Simulation summary

* the reaction Ir(CO)* → Ir* + CO* on Ir(211): r²SCAN+rVV10//rev-vdW-DF2 (remark: this method puts whole depositions too far uphill) ΔE_rxn (species adsorbed separately) -0.07 eV
* amorphous Si3N4 film surface with NH2 and NH site densities of 4.3 and 4.3 nm⁻², respectively, reaction Mo(cht)(CO)3 → Mo(cht)(CO)2* + CO (Mo(cht)(CO)3 = tricarbonyl(cycloheptatriene)molybdenum) at a full inhibitor layer of acetylacetone (enol) (bound by Hacac + NH2* → C5H7O2* + NH3; 3.4 per nm²), less one molecule per cell,, supercell area of 1.16 nm²: optB88-vdW//r²SCAN+rVV10 (remark: not checked against measurements; its edge-sharing tetrahedra may be unusually reactive; one patch of a glass that a learned potential made; the separated products may be too high; the slab has a lower form) overall reaction energy, separated reactants to separated products 1.61 eV
* otherwise adsorbate-free Si0.75Ge0.25(001) 2×1 surface, epitaxially strained to Si (−1.0%), reaction H* + H* → H2(g) (recombinative desorption) at the two atoms of one dimer (Si-H and Ge-H), surface supercell of 2.36 nm²: r²SCAN+rVV10 (remark: not checked against measurements; one random arrangement of the alloy; other bonds change too; the surface rearranged as it relaxed) E_rxn to fully separated products 1.59 eV, reaction energy to the adsorbed products, before desorption 1.53 eV, desorption energy of the gas-phase product 0.06 eV
* mono-Cl-terminated Ge(111), one Cl per top-layer Ge, etch step (*Ge)2GeCl2 → the surface without it + GeCl2(g) (GeCl2 leaving; once the site has reacted with 1 HCl), cell area 1.25 nm²: r²SCAN+rVV10 (remark: not checked against measurements; includes the strain of a crowded layer) reaction energy to the adsorbed products, before desorption 0.79 eV
* Ta(CH3)2Cl_ads → Ta(CH3)2_ads + Cl_ads on silicon-terminated TaSi2(10-12): r²SCAN+rVV10//rev-vdW-DF2 (remark: this method puts whole depositions too far uphill; the surface itself rearranges) ΔE_rxn (species adsorbed separately) 0.25 eV
* decomposition of adsorbed Al(CH2CHCH2)(CH3) to adsorbed Al(CH3) and adsorbed CH2CHCH2 on Al/Ir-terminated IrAl(110): optB88-vdW//rev-vdW-DF2 (remark: this method puts whole depositions too far uphill) ΔE_rxn (species adsorbed separately) -0.52 eV
* dissociation of adsorbed N2 into 2 N adatoms on Rh(111) with NH preadsorbed at 4.0 nm⁻², A = 1.01 nm²: optB88-vdW//rev-vdW-DF2 (remark: not checked against measurements) ΔE_rxn (species adsorbed separately) -0.03 eV
* the reaction CH2CCH* → CHCCH* + H* on Co/Si-terminated CoSi2(110): rev-vdW-DF2 (remark: not checked against measurements) ΔE_rxn (species adsorbed separately) 0.65 eV
* Ta(110) whose terrace holds 4.9 Cl atoms per nm², etch step *TaCl3 + *Cl → TaCl4(g) (the Ta is an adatom, and takes Cl from the terrace), cell area 1.23 nm²: rev-vdW-DF2//r²SCAN+rVV10 (remark: not checked against measurements; the product is barely a minimum) reaction energy to the adsorbed products, before desorption 0.41 eV
* reaction Ru(Me-amd)2(CO)* → Ru(Me-amd)(CO)* + Me-amd* on Al-terminated RuAl(100), Me-amd: N,N'-dimethylacetamidinate: optB88-vdW//rev-vdW-DF2 (remark: this method puts whole depositions too far uphill) ΔE_rxn (species adsorbed separately) -0.80 eV
* Al2O3 in the amorphous state, reaction Al-O + H2S → Al-SH + H-O of one molecule with one Al-O bond, min. found across such bonds: r²SCAN+rVV10 (remark: this method missed its lab check on reaction energies; a learned potential made the glass; the search is unsure in glasses with a metal; the attacked bond doesn't fully break) reaction energy relative to the gas-phase molecule and the pristine glass (negative = exothermic) 0.09 eV
* aminated monoclinic HfO2(001), with 3.8 bridging NH2 and 3.8 bridging OH per nm², reaction NH2* + BuSH → SBu* + NH3 (BuSH = butanethiol), 1.06 nm² cell: rev-vdW-DF2//r²SCAN+rVV10 (remark: not checked against measurements; the slab has a lower form) reaction energy to the adsorbed products, relative to the separated reactants -0.48 eV, overall reaction energy, separated reactants to separated products -0.01 eV, reaction energy including product desorption, relative to the separated reactants, with the surface annealed -0.19 eV, E_des of the gaseous product 0.47 eV
* dissociation of adsorbed CH3NH into adsorbed CH3 and NH on the Al-terminated Al3Ti(110) surface: r²SCAN+rVV10//rev-vdW-DF2 (remark: not checked against measurements) ΔE_rxn (species adsorbed separately) -0.38 eV
* amorphous MoO3 with 4.1 OH per nm² (a model of molybdenum's native oxide), reaction BuSH → SBu* + H* (by S-H scission; BuSH = butanethiol), 1.46 nm² cell: rev-vdW-DF2//r²SCAN+rVV10 (remark: not checked against measurements; one patch of a glass that a learned potential made) reaction energy to the adsorbed products, relative to the separated reactants 0.08 eV
* the reaction SiI* + H* → HI* + Si* on Si-terminated PtSi(011) (axes b < a < c): r²SCAN+rVV10//rev-vdW-DF2 (remark: not checked against measurements) ΔE_rxn (species adsorbed separately) 1.84 eV
* the reaction SiH2F* → SiH2* + F* on Si-terminated Mo3Si(110): RPBE//rev-vdW-DF2 (remark: not checked against measurements) ΔE_rxn (species adsorbed separately) 0.05 eV
* CHCCHCC* → CCCHCC* + H* on the Sc/Si-terminated ScSi(010) surface (lattice constants c < a < b): optB88-vdW//rev-vdW-DF2 (remark: not checked against measurements) ΔE_rxn (species adsorbed separately) 0.01 eV
* decomposition of surface-bound Al(CH3)F to surface-bound Al(CH3) and fluorine adatom on Ru(0001): r²SCAN+rVV10//rev-vdW-DF2 (remark: this method puts whole depositions too far uphill) ΔE_rxn (species adsorbed separately) 0.95 eV
* NiAl(110), terrace coverage 1.1 Cl/nm², etch step *Ni + *Cl → NiCl(g) (the Ni is an adatom, and takes Cl from the terrace), cell area 0.92 nm²: RPBE//r²SCAN+rVV10 (remark: not checked against measurements; another form of the site takes a further ligand with no barrier) reaction energy to the adsorbed products, before desorption -0.58 eV
* amorphous Si2N2O with surface coverages of 1.7 nm⁻² for NH2, 3.4 nm⁻² for OH and 3.4 nm⁻² for NH, reaction N-H* + MoCl5 → N-MoCl4* + HCl, supercell area of 1.18 nm²: HSE06-D3(BJ)//r²SCAN+rVV10 (remark: not checked against measurements; its edge-sharing tetrahedra may be unusually reactive; one patch of a glass that a learned potential made; the slab has a lower form) overall reaction energy, separated reactants to separated products -0.59 eV
* Si0.5Ge0.5(100) 2×1 with a single H bonded to each dimer atom, etch step (*Si)2(*SiH)GeH + H2O2(g) → (*Si)2GeH(OH) + *SiH(OH) (H2O2 breaking the Ge-Si dimer bond), initial Ge site coordination: 1 H at 1.54 Å + 3 Si at 2.40/2.41/2.44 Å, A_cell = 1.22 nm²: HSE06-D3(BJ)//r²SCAN+rVV10 (remark: not checked against measurements; one random arrangement of the alloy) reaction energy from the separated reactants to the product -4.52 eV
* the reaction AlH3Cl* + MoCl4* → MoHCl4* + AlH2Cl* on Mo(110): RPBE//rev-vdW-DF2 (remark: this method puts whole depositions too far uphill; a bond is so stretched that an adsorbate may be little more than its pieces) ΔE_rxn (species adsorbed separately) 0.68 eV
* mono-H-terminated Si(111), one H per top-layer Si, etch step (*Si)SiBr3 → *SiBr + SiBr2(g) (SiBr2 leaving), cell area 1.15 nm²: HSE06-D3(BJ)//r²SCAN+rVV10 (remark: r2SCAN+rVV10 missed its lab check on desorption) ΔE to the separated products 2.01 eV, desorption energy of the volatile product 0.52 eV
* dissociation of adsorbed SiCl3I into SiCl2I* and Cl* on Si-terminated t-MoSi2(112) (tetragonal): rev-vdW-DF2 (remark: not checked against measurements) ΔE_rxn (species adsorbed separately) -1.50 eV